Calculated properties

| Compound | Space group | Functional | Result |
|---|---|---|---|
| VIrP | Pnma, orthorhombic | r2SCAN meta-GGA | Ir-site Vzz -5.69 ×10²¹ V/m²; η of the EFG at Ir 0.41 |
| HfNiIrPt | Pmmm, orthorhombic | r2SCAN meta-GGA | Hf-site Vzz -6.99 ×10²¹ V/m²; magnitude of the Hf quadrupole coupling constant 570 MHz; highest ν_NQR(Hf) 116 MHz |
| K₂OsCOBr₅ | Pnma, orthorhombic | r²SCAN+rVV10 | Os-site Vzz -60.5 ×10²¹ V/m²; η of the EFG at Os 0.06 |
| ScIrH₃ | Cmcm, orthorhombic | r2SCAN meta-GGA | Ir-site Vzz 22.1 ×10²¹ V/m²; η of the EFG at Ir 0.09 |
| BaPdPtGa2 | P4/nmm | r2SCAN meta-GGA | Ba-site Vzz -0.21 ×10²¹ V/m²; magnitude of the Ba quadrupole coupling constant 1.22 MHz; highest ν_NQR(Ba) 0.608 MHz |
| Zr2AuGa2 | C2/m | r2SCAN meta-GGA | Au-site Vzz 16.3 ×10²¹ V/m²; η of the EFG at Au 0.36; magnitude of the Au quadrupole coupling constant 216 MHz; highest ν_NQR(Au) 110 MHz |
| FrCeAuSe₃ | Cmcm, orthorhombic | r²SCAN+rVV10 | Au-site Vzz -9.23 ×10²¹ V/m²; η of the EFG at Au 0.01; magnitude of the Au quadrupole coupling constant 122 MHz; highest ν_NQR(Au) 61.0 MHz |
| Sr₂PtAu | P4/mmm, tetragonal | r2SCAN meta-GGA | Pt-site Vzz 0.61 ×10²¹ V/m²; η of the EFG at Pt 0.00 |